First-principles data

Calculations on the (101) surface of Ir2AuZn3 (P4/mmm) (11.6 Å film) with HSE06 yield a calculated band gap of 0.00 eV.
With HSE06, we obtain for In2Ir2Sr (#139) a calculated band gap of 0.00 eV.
Calculations on LuScO3 (lutetium scandate) (#62) with HSE12 yield a calculated band gap of 7.00 eV.
Calculations on Ag4Au5Pt (#123) with N12 yield a calculated band gap of 0.00 eV.
With PBEsol, we obtain for Co6BaAs4(1 0 1) surface (#139) (11.2 Å film) a calculated band gap of 0.00 eV.
Calculations on Rb2CdO2 (Pbcn) with HSE06 yield a calculated band gap of 2.68 eV.
Calculations on In5AgAu3 (#119) with HSE06 yield a calculated band gap of 0.00 eV.
As measured, NaNbO3 (Pm-3m) has an optical gap of 3.29 eV (cubic, powder, polymerised gel synthesis, UV-visible absorption). Calculations on cubic perovskite sodium niobium oxide with MN12-SX yield a calculated band gap of 3.32 eV.
Calculations on CuRh6Mg5(0 0 1) surface (#71) (19.4 Å film) with WC yield a calculated band gap of 0.00 eV.
With r2SCAN, we obtain for Cr7Mo6(10-11) surface (#166) (12.3 Å film) a calculated band gap of 0.00 eV.
Calculations on MgSc4Ag (P4/mmm) with PBEsol yield a calculated band gap of 0.00 eV.
Calculations on Ir4Mg(1 1 0) surface (#87) (17.2 Å film) with HSEsol yield a calculated band gap of 0.00 eV.